Q: What does r2SCAN meta-GGA give for ScZr2Ni2 [C2/m]?
A: The compression modulus is 110 GPa.

Q: What does r2SCAN+U give for Na₂CoGeO₄ [Pmn2₁]?
A: The compression modulus is 80 GPa.

Q: What does r2SCAN meta-GGA give for Sr₃Bi₂O [Pbam]?
A: The compression modulus is 35 GPa.

Task: estimate the r2SCAN+rVV10 result for Mg2Ga4Ge [I4/mmm].
Answer: compression modulus 64 GPa

Task: estimate the r2SCAN meta-GGA result for Y₂InN [P6₃/mmc].
Answer: compression modulus 90 GPa

Task: estimate the r2SCAN meta-GGA result for CuCd₂GaSe₄ [Pmn2₁].
Answer: compression modulus 58 GPa

Q: What does r2SCAN+rVV10 give for Ca3PdN [Pm-3m]?
A: The compression modulus is 62 GPa.

Q: What does r2SCAN+rVV10 give for CuPtTe₄ [P2/m]?
A: The compression modulus is 52 GPa.

Q: What does r2SCAN meta-GGA give for KAgZrS₃ [P2₁/m]?
A: The compression modulus is 36 GPa.

Task: estimate the r2SCAN meta-GGA result for W₁₅CoRu₄₈ [Fmm2].
Answer: compression modulus 330 GPa

Q: What does r2SCAN meta-GGA give for Sm4RhCu3 [Pmm2]?
A: The compression modulus is 71 GPa.

Q: What does r2SCAN+U give for Ca₁₂Fe₈Zr₈SnSi₃O₄₈ [I-4]?
A: The compression modulus is 124 GPa.